[r²SCAN+D3(BJ)] GaIn5Se6 (Cm), 2D form, 1 layer (remark: doubtful): electron affinity = 4.15 eV